{"formula": "Cs3RbCd2Pb2", "sg": "Pm, No. 6", "case": "Sn atom occupying a Pb lattice site (SnPb) (site 2 of 2), 1 of 8 replaced", "xc": "SOGGA", "remark": "doubtful: it includes the strain energy of another functional's geometry", "substitutional energy [eV]": -0.2}
{"formula": "Mn3FeCoPd2Ni", "sg": "C2/m, No. 12", "xc": "HISS", "remark": "doubtful: it includes the strain energy of another functional's geometry", "mixing enthalpy with respect to I4/mmm Fe4CoPd2Ni and I4/mmm Mn4CoPd2Ni [meV per atom]": -46.22}